Calculated properties

Sc3CoAl3Ge2 [P-62m], +0.5% biaxial strain in the (10-10) plane by DFT (PBEsol) → density of states within about 0.2 eV of the Fermi energy 0.317 states/eV per atom, E_strain 0.624 meV atom⁻¹, mean in-plane stress σ∥ (positive = tensile) 1.177 GPa
NbPt3 [Pm-3m] by r2SCAN+SOC → density of states within about 0.2 eV of the Fermi energy 1.289 states/eV per atom, mean magnitude of the group velocity on the Fermi surface 2.292 10⁵ m/s
BaCuAs2 [Cmcm], -1.5% biaxial strain in the (001) plane by DFT (LDA) → density of states within about 0.2 eV of the Fermi energy 0.350 states/eV per atom
WPd2 [Immm] by AM05 → density of states within about 0.2 eV of the Fermi energy 0.568 states/eV per atom, mean magnitude of the group velocity on the Fermi surface 4.957 10⁵ m/s
CrMoPd8 [P4/m], at the lattice parameters of CrMoNi8 by DFT (r2SCAN) → density of states within about 0.2 eV of the Fermi energy 0.632 states/eV per atom
Mo3Sn [Pm-3n], at the lattice parameters of Mo3Al by TM → density of states within about 0.2 eV of the Fermi energy 0.545 states/eV per atom
ScAgZnAl [F-43m] by DFT (PBEsol) → density of states within about 0.2 eV of the Fermi energy 0.305 states/eV per atom, mean magnitude of the group velocity on the Fermi surface 7.863 10⁵ m/s, modulus of rigidity (Hill average) 37.66 GPa, Young's modulus (Voigt–Reuss–Hill average) 100.5 GPa, C11 124.1 GPa, C12 88.84 GPa
Ca2AuCuP2 [P-6m2], (10-10) plane strained biaxially by -0.5% by DFT (PBEsol) → density of states within about 0.2 eV of the Fermi energy 0.223 states/eV per atom, E_strain 0.398 meV atom⁻¹, mean in-plane stress σ∥ (positive = tensile) -0.716 GPa
TiAu2Al [P63/mmc] by DFT (r2SCAN) → density of states within about 0.2 eV of the Fermi energy 0.637 states/eV per atom
NbGa [Cmcm] by DFT (r2SCAN) (remark: doubtful: the average over energy may be far from the value at the Fermi level itself, and can even change the other way) → density of states within about 0.2 eV of the Fermi energy 0.247 states/eV per atom
Ru2Ni3Ag [P4/mmm] by DFT (PBEsol) → density of states within about 0.2 eV of the Fermi energy 1.351 states/eV per atom
WPdNi2Ge2 [P4mm] by rMS-RPBEl → density of states within about 0.2 eV of the Fermi energy 0.762 states/eV per atom
BaLaHf2O6 [P4/mmm] by DFT (PBEsol) → density of states within about 0.2 eV of the Fermi energy 0.420 states/eV per atom, modulus of rigidity (Hill average) 53.92 GPa, Young's modulus (Voigt–Reuss–Hill average) 146.7 GPa, C11 331.9 GPa, C12 97.33 GPa, C13 91.42 GPa
TaNb3Mo2C3 [P3m1] by r2SCAN+rVV10+SOC → density of states within about 0.2 eV of the Fermi energy 0.370 states/eV per atom
Ta2WVC2 [Pm] by DFT (r2SCAN) → density of states within about 0.2 eV of the Fermi energy 0.412 states/eV per atom, Drude plasma energy ħω_p averaged over directions 4.361 eV, orientationally averaged ρλ figure of merit 13.18 10⁻¹⁶ Ω m²
In2NAs [P3m1], (10-10) plane strained biaxially by +1.5% by DFT (r2SCAN) → density of states within about 0.2 eV of the Fermi energy 0.170 states/eV per atom, mean magnitude of the group velocity on the Fermi surface 3.848 10⁵ m/s, Drude plasma energy ħω_p averaged over directions 2.132 eV, orientationally averaged ρλ figure of merit 52.00 10⁻¹⁶ Ω m², E_strain 4.063 meV atom⁻¹, mean in-plane stress σ∥ (positive = tensile) 2.006 GPa
Hf2PdSb3 [P-4m2] by r2SCAN+SOC → density of states within about 0.2 eV of the Fermi energy 0.456 states/eV per atom
ZnGaSn [Fmmm] by BLYP → density of states within about 0.2 eV of the Fermi energy 0.378 states/eV per atom
RuRh2Pt [I-4m2] by DFT (PBEsol) → density of states within about 0.2 eV of the Fermi energy 1.180 states/eV per atom, mean magnitude of the group velocity on the Fermi surface 4.482 10⁵ m/s, modulus of rigidity (Hill average) 179.2 GPa, Young's modulus (Voigt–Reuss–Hill average) 450.4 GPa, C11 489.6 GPa, C12 216.7 GPa
Lu3As2S [P-3m1], at the lattice parameters of Sc3As2S by DFT (r2SCAN) → density of states within about 0.2 eV of the Fermi energy 0.208 states/eV per atom, Drude plasma energy ħω_p averaged over directions 4.748 eV, intraband plasma frequency ωp (E ∥ ab) 4.967 eV, c-axis Drude plasma frequency 4.279 eV, orientationally averaged ρλ figure of merit 19.81 10⁻¹⁶ Ω m², (ρλ)_ab 18.17 10⁻¹⁶ Ω m²
K2NaCaF6 [Fm-3m], at 6 GPa by optB88-vdW → density of states within about 0.2 eV of the Fermi energy 1.794 states/eV per atom
TiWNi2Zn2 [P-3m1] by hybrid DFT (HSE06) → density of states within about 0.2 eV of the Fermi energy 0.211 states/eV per atom, modulus of rigidity (Hill average) 84.98 GPa, Young's modulus (Voigt–Reuss–Hill average) 220.4 GPa, C11 323.7 GPa, C12 120.7 GPa, C13 85.94 GPa
Ru2W2CN [I-4m2] by WC → density of states within about 0.2 eV of the Fermi energy 0.867 states/eV per atom
HfZrRu2Sb2 [P-4m2], +2.4% uniaxial strain along [110], other dimensions held by LAK → density of states within about 0.2 eV of the Fermi energy 1.302 states/eV per atom, E_strain 7.725 meV atom⁻¹, uniaxial tensile stress (negative in compression) 4.711 GPa